Compound  Space group  Case  Method  Remark  Result
chalcopyrite As2BeGe  -  n-type carriers  HSE06+SOC  -  peak relaxation-time-normalized power factor at 300 K 11 ×10¹⁰ W/(m K² s); peak relaxation-time-normalized power factor at 600 K 42 ×10¹⁰ W/(m K² s); peak relaxation-time-normalized power factor at 900 K 88 ×10¹⁰ W/(m K² s)
Ba2CuFO2  R-3m, rhombohedral  valence-band holes  HSE06+SOC  The holes are so heavy that they may hop rather than move in bands, which the calculation assumes  thermoelectric power at 300 K and a carrier density of 1e+18 cm⁻³ 839 uV/K; thermoelectric power at 300 K and a carrier density of 1e+19 cm⁻³ 641 uV/K; thermoelectric power at 300 K and a carrier density of 1e+20 cm⁻³ 442 uV/K; thermoelectric power at 300 K and a carrier density of 1e+21 cm⁻³ 243 uV/K